gas-phase ligand-exchange TS for BCl3 + Al(CH3)3 → BCl2CH3 + Al(CH3)2Cl, on the singlet surface by ωB97X-D3(BJ) → absolute value of the imaginary frequency 279 cm^-1, net charge of the first reactant fragment from Hirshfeld population analysis 0.11 e
gas-phase ligand-exchange TS for BCl3 + SiH4 → BHCl2 + SiH3Cl, on the singlet surface by ωB97X-D3(BJ) → absolute value of the imaginary frequency 282 cm^-1, r_B–Si (extra reactant–reactant bond) 2.45 Å, B-Si Mayer bond order (extra bond between the reactants) 0.19, net charge of the first reactant fragment from Hirshfeld population analysis -0.16 e
gas-phase ligand-exchange TS for AlF3 + SiH2Cl2 → AlHF2 + SiHCl2F, on the singlet surface by ωB97X-D3(BJ) → absolute value of the imaginary frequency 82 cm^-1, r_Al–Si (extra reactant–reactant bond) 2.71 Å, Al-Si Mayer bond order (extra bond between the reactants) 0.19, net charge of the first reactant fragment from Hirshfeld population analysis -0.05 e
the transition state of the gas-phase protolysis Ga(CH3)3 + HI → Ga(CH3)2I + CH4, singlet path by ωB97X-D3(BJ) → absolute value of the imaginary frequency 704 cm^-1, net charge of the first reactant fragment from Hirshfeld population analysis 0.01 e
transition state of the gas-phase silylation Ru(C2H5)Cp(CO)2 + Si2H6 → Ru(SiH3)Cp(CO)2 + SiH3CH2CH3, on the singlet surface by ωB97X-D3(BJ) → absolute value of the imaginary frequency 246 cm^-1, r_Ru–Si (extra reactant–reactant bond) 2.23 Å, Ru-Si Mayer bond order (extra bond between the reactants) 0.82, r_Ru–H (extra reactant–reactant bond) 1.79 Å, Ru-H Mayer bond order (extra bond between the reactants) 0.34, net charge of the first reactant fragment from Hirshfeld population analysis -0.01 e
gas-phase ligand-exchange TS for BBr3 + Al(CH3)3 → BBr2CH3 + Al(CH3)2Br, on the singlet surface by ωB97X-D3(BJ) → absolute value of the imaginary frequency 283 cm^-1, net charge of the first reactant fragment from Hirshfeld population analysis 0.14 e
the transition state of the gas-phase abstraction Al(C2H5)3 + OH → Al(CH3CH)(C2H5)2 + H2O, doublet path by ωB97X-D3(BJ) → absolute value of the imaginary frequency 1116 cm^-1, r_Al–O (extra reactant–reactant bond) 1.91 Å, Al-O Mayer bond order (extra bond between the reactants) 0.65, net charge of the first reactant fragment from Hirshfeld population analysis 0.10 e, net unpaired spin population on the atoms from the first reactant 0.94
gas-phase ligand-exchange TS for SiH(CH3)3 + Zn(C2H5)2 → SiH(CH2CH3)(CH3)2 + Zn(C2H5)(CH3), on the singlet surface by ωB97X-D3(BJ) → absolute value of the imaginary frequency 253 cm^-1, r_Si–Zn (extra reactant–reactant bond) 2.44 Å, Si-Zn Mayer bond order (extra bond between the reactants) 0.27, net charge of the first reactant fragment from Hirshfeld population analysis -0.16 e
transition state of the gas-phase reaction HN(CH3)2 + SiCl(OSiH3)3 → HCl + Si(OSiH3)3(N(CH3)2), singlet path, step 1 of 2; second reactant: a molecular model of a chloride; surface modeled: silica by ωB97X-D3(BJ) → absolute value of the imaginary frequency 56 cm^-1, net charge of the first reactant fragment from Hirshfeld population analysis 0.38 e
transition state of the gas-phase oxidative addition Rh(acac) + H2O → RhH(acac)(OH), triplet path; acac: acetylacetonate by ωB97X-D3(BJ) → absolute value of the imaginary frequency 1081 cm^-1, net charge of the first reactant fragment from Hirshfeld population analysis 0.12 e, net unpaired spin population on the atoms from the first reactant 1.81
transition state of the gas-phase ligand exchange Pt(CH3)3Cp + AlH3 → PtH(CH3)2Cp + AlH2(CH3), step 2 of 2 on the singlet surface by ωB97X-D3(BJ) → absolute value of the imaginary frequency 129 cm^-1, r_Pt–Al (extra reactant–reactant bond) 2.66 Å, Pt-Al Mayer bond order (extra bond between the reactants) 0.31, net charge of the first reactant fragment from Hirshfeld population analysis 0.13 e
the transition state of the gas-phase protolysis MoO2Br2 + CH3OH → MoO2(CH3O)Br + HBr, singlet path by ωB97X-D3(BJ) → absolute value of the imaginary frequency 651 cm^-1, net charge of the first reactant fragment from Hirshfeld population analysis -0.06 e